Computed values

4H-SiC, nearest-neighbor P_C–V_C pair, 4H polytype, charge 0, spin 1/2, on the hexagonal site of C and the quasi-cubic site of C, about Cs symmetry, nucleus: C with 4 Si at 1.88 to 1.92 Å, 1.92 Å from the atom with the most spin, mean of 2 alike by PBEsol on HSE06 geometries (remark: this charge is never the stable one) -> ¹³C isotropic hyperfine parameter a_iso 26.5 MHz, dipolar ¹³C hyperfine coupling constant T (A∥ = a_iso + 2T) 7.16 MHz, Voronoi atomic spin population ρ 0.071 electrons